DFT results

We ran r²SCAN+D4 on Ga4O3(AsO4)2 (P1) and found that its mass per unit volume is 4.15 g/cm3. When Ti2NbC2 (C2/c) is calculated with DFT-r2SCAN, the magnetic moment per atom is 0.00 μB/atom. When Li2SiS3 (Imm2) (temperature: 300, grain: 20) is calculated with Boltzmann equation in r²SCAN, the average κL at 300 K (BTE, r2SCAN) is 13.17 W/(m·K), the lowest directional κL at 300 K (r2SCAN, phonon BTE) is 7.51 W/(m·K), the κph anisotropy ratio (max/min, 300 K, r2SCAN-BTE) is 3.03, the ⟨Γ/ω⟩ (phonon BTE, r2SCAN, 300 K) is 1.29 %, the ratio of coherence conductivity κc to total lattice thermal conductivity κL at 300 K (BTE with the r2SCAN functional) is 1.42 % and the average lattice thermal conductivity at 300 K for a grain size of 20 nm (r2SCAN) is 4.4 W/(m·K). We ran DFT-HSE06 on CsMg6Al5Te14 (P1) and found that its calculated bandgap is 2.97 eV. We ran r²SCAN+D4 on 3R-WS2 (R3m) and found that its four-phonon contribution to the total scattering rate of heat-carrying phonons at 300 K (BTE, r2SCAN) is 5.6 %, its r2SCAN BTE mean free path Λ50 at 50% thermal conductivity accumulation at 300 K is 334.3 nm and its directionally averaged lattice thermal conductivity κl at 300 K for a monoisotopic composition (Peierls–Boltzmann equation, r2SCAN) is 178.26 W/(m·K). We ran DFT-r2SCAN on monoclinic MnV2O6 (remark: the magnetic order is undecided) and found that its maximum atomic magnetic moment μ_max is 3.94 μ_B, its μ0M is 0.00 T and its E(lowest non-FM order) − E(FM) is -1 meV per magnetic atom. We ran DFT-r2SCAN on TaGeSi (102) (I4mm) and found that its surface energy is 1.89 J/m². We ran r²SCAN+rVV10 on TlBi (Pm-3m) and found that its mass per unit volume is 11.44 g/cm3, its energy relative to competing phases is 126 meV/atom, its cohesive energy per atom is 2.35 eV atom⁻¹ and its density of states at the Fermi level is 0.56 per eV per atom. We ran r²SCAN+U on Ba7Mn4O15 (P21/c) and found that its magnetic moment per atom is 0.00 μB/atom. When Mg2RuPtIn2 (P4_2/nnm) is calculated with DFT-r2SCAN, the B0 is 99 GPa. We ran linear response in r²SCAN on Ru3AlB2 (Pmm2) (spin-orbit: if heavy) and found that its electron-phonon mass enhancement parameter λ is 0.25. We ran r²SCAN+rVV10 on kesterite-type Cu2ZnSiTe4 and found that its mass per unit volume is 5.80 g/cm3 and its cohesive energy per atom is 3.31 eV atom⁻¹. In the lab, Cu2ZnSiTe4 (tetragonal) shows a density of 5.795 g/cm³ (from X-ray cell). We ran DFT-r2SCAN on BaSr2PbTe4 (Cmmm) and found that its mass per unit volume is 5.54 g/cm3, its energy relative to competing phases is 19 meV/atom and its cohesive energy per atom is 3.85 eV atom⁻¹. We ran DFT-r2SCAN on LiGa2Al3O8 (P4_332) and found that its mass per unit volume is 4.59 g/cm3, its energy relative to competing phases is -31 meV/atom and its cohesive energy per atom is 5.74 eV atom⁻¹. We ran DFT-r2SCAN on La5Y2Ga7O21 (R3) and found that its algebraically smallest principal piezoelectric strain constant under a polar-axis field is -1.0 pC/N, its maximum thickness-shear mode (TSM) coupling k² is 4.3 %, its largest transverse piezoelectric stress coefficient e31,f of a film clamped in plane is 0.39 C/m2 and its maximum energy harvesting figure of merit e31,f²/ε is 0.4 GPa. When β-MgMoO4 is calculated with r²SCAN+U, the B0 is 94 GPa. When Hf2TaAl (Cmcm) is calculated with DFT-r2SCAN, the magnetic moment per atom is 0.00 μB/atom. When Ti3SbB3O13 (R3) is calculated with DFT-r2SCAN, the calculated bandgap is 2.80 eV. When Sc15W8Ru24N12 (P-3) is calculated with DFT-r2SCAN (remark: the magnetic order is undecided), the magnetic moment per atom is 0.00 μB/atom. When Cd2Si3Se4S4 (P-4) is calculated with DFT-HSE06, the calculated bandgap is 3.41 eV. When WRe2N (P3m1) is calculated with DFT-r2SCAN, the rigidity modulus is 206 GPa and the Young's modulus (Y) is 526 GPa. We ran DFT-r2SCAN on Hf6Ga2O (Fm-3m) and found that its rigidity modulus is 57 GPa and its Young's modulus (Y) is 150 GPa. We ran r²SCAN+rVV10 on CsCl-type InTe and found that its rigidity modulus is 6 GPa and its Young's modulus (Y) is 18 GPa. We ran r²SCAN+rVV10 on BaGe2P2 (P4_2mc) and found that its mass per unit volume is 4.63 g/cm3, its energy relative to competing phases is -21 meV/atom and its cohesive energy per atom is 4.13 eV atom⁻¹. Measurements on it find a density of 4.6 g/cm³ (single crystal, measured density).